r2SCAN+rVV10 gives SiH(NMe2)3 adsorbed on fluorinated bixbyite In2O3(111), with 3.4 bridging F per nm² (0.56 intact molecules per nm²) (remark: at best metastable, as a reacted form is lower in r2SCAN+rVV10; a bond of the surface opens) a shortest adsorbate–surface N–In distance of 2.33 Å, a shortest adsorbate–surface Si–F distance of 1.79 Å, a largest Si-N bond length change, adsorbed minus free molecule of 0.162 Å, a largest C-N bond length change, adsorbed minus free molecule of 0.046 Å and a largest Si-H bond length change, adsorbed minus free molecule of 0.019 Å.